First-principles data

r2SCAN+SOC gives Ag2TlBiI4Br2 (P1, #1) a formation energy of -0.62 eV per atom.

LDA predicts that GaAlB2P4 (Pm) has a formation energy of -0.22 eV per atom.

r2SCAN+rVV10 predicts that SrPtZn2Si (I4mm) (remark: doubtful: it includes the strain energy of another functional's geometry) has a formation energy of -0.60 eV per atom.

GGA-PBEsol predicts that KGeTaO5 (C2/c) has a formation energy of -2.34 eV per atom.

PET-OMAD-S (machine-learned potential) predicts that ScIn6GaN8 (P3m1, #156) has a formation energy of -0.28 eV per atom.

r²SCAN predicts that Tl2Ag2SeTe (P-6m2, #187) has a formation energy of -0.27 eV per atom.

GGA-PBEsol gives TiVO3 (R3c, #161) (remark: not the ground state; doubtful) a formation energy of -2.69 eV per atom.

HSE gives SrPd2In (R-3m, #166) a formation energy of -0.79 eV per atom.

WC predicts that Ti6AgAu (Pm-3) has a formation energy of -0.22 eV per atom.

PET-OMat-S (machine-learned potential) gives Cu2MnGeS4 (I-4, #82) a formation energy of -0.42 eV per atom.

GGA-PBEsol gives Pt2CuB (P-3m1) a formation energy of -0.09 eV per atom.

HSE gives Pb5S2Se2Te (R3m, #160) a formation energy of -0.55 eV per atom.